Calculated properties

1. intermetallic TaVNi6 (space group Pmm2), +3.6% biaxial (010) strain at constant perpendicular cell length: r²SCAN mean distance to the nearest neighbour 2.478 Å, shortest distance from Ni to its first shell of neighbours 2.445 Å, longest distance from Ni to its first shell of neighbours 2.724 Å
2. cerium cobalt silicide CeCoSi (space group P4/nmm), +1.5% [001] uniaxial strain, lateral dimensions fixed: PBEsol mean distance to the nearest neighbour 2.525 Å, shortest distance from Si to its first shell of neighbours 2.310 Å, longest distance from Si to its first shell of neighbours 2.310 Å
3. BaCoSe2O8 (space group R-3), spins up-up-down: PBEsol mean distance to the nearest neighbour 1.805 Å
4. MoTi2S4Se2 (space group P-3m1), with the lattice vectors of MoSn2S4Se2: r2SCAN+rVV10 mean distance to the nearest neighbour 2.492 Å, mean distance from the Ti site to its 6 nearest neighbours 2.519 Å
5. Mg3Y4Co2 (space group P2/m), +1.5% uniaxial strain along [100], other dimensions held: r²SCAN mean distance to the nearest neighbour 2.776 Å, shortest distance from Y to its first shell of neighbours 2.683 Å, longest distance from Y to its first shell of neighbours 2.899 Å
6. copper tin telluride Cu2SnTe3 (space group Cc), -3% [001] uniaxial strain, lateral dimensions fixed: r²SCAN mean distance to the nearest neighbour 2.580 Å, shortest distance from Te to its first shell of neighbours 2.535 Å, longest distance from Te to its first shell of neighbours 2.846 Å
7. Sr2CuCrO3S (space group Pmmn), spiral order, spins rotating in 90° steps: PBEsol mean distance to the nearest neighbour 2.170 Å
8. zinc indium aluminum selenide Zn3InAlSe6 (space group R3), +3% biaxial (0001) strain at constant perpendicular cell length: HSE06 mean distance to the nearest neighbour 2.454 Å, shortest distance from Zn to its first shell of neighbours 2.423 Å, longest distance from Zn to its first shell of neighbours 2.605 Å
9. Fe5Co2Ni5 (space group C2/m), +3.38% shear strain between [010] and [001]: r²SCAN mean distance to the nearest neighbour 2.425 Å, shortest distance from Co to its first shell of neighbours 2.399 Å, longest distance from Co to its first shell of neighbours 2.608 Å
10. intermetallic Co2NiGa (space group P4/mmm), ↑↑↓↓ spin order: PBEsol mean distance to the nearest neighbour 2.451 Å
11. thallium lithium titanium chloride Tl2LiTiCl6 (space group P-3m1), with the lattice vectors of K2LiTiCl6: HSE06 mean distance to the nearest neighbour 2.618 Å, mean distance from the Tl site to its 9 nearest neighbours 3.475 Å
12. intermetallic MnFe2CoNi (space group Fmm2), +2% [010] uniaxial strain, lateral dimensions fixed: PBEsol mean distance to the nearest neighbour 2.406 Å, shortest distance from Fe to its first shell of neighbours 2.399 Å, longest distance from Fe to its first shell of neighbours 2.427 Å
13. BaSrZrTaO6 (space group P4/nmm), +0.75% shear strain between [001] and [110]: r²SCAN mean distance to the nearest neighbour 2.191 Å, longest distance from Ba to its first shell of neighbours 2.961 Å
14. gadolinium titanium oxide Gd3TiO (space group P-4m2), with the lattice vectors of Gd3ZrO: PBEsol (remark: doubtful) mean distance to the nearest neighbour 2.595 Å, mean distance from the Ti site to its 12 nearest neighbours 3.392 Å
15. BiS2 (bismuth disulfide) (space group C2/m), +1.6% [001] uniaxial strain, lateral dimensions fixed: r2SCAN+D3(BJ) mean distance to the nearest neighbour 2.429 Å, shortest distance from Bi to its first shell of neighbours 2.607 Å, longest distance from Bi to its first shell of neighbours 3.431 Å
16. zirconium germanide Zr5Ge3 (space group P63/mcm), +2% biaxial (0001) strain at constant perpendicular cell length: r²SCAN mean distance to the nearest neighbour 2.804 Å, shortest distance from Zr to its first shell of neighbours 2.803 Å, longest distance from Zr to its first shell of neighbours 3.663 Å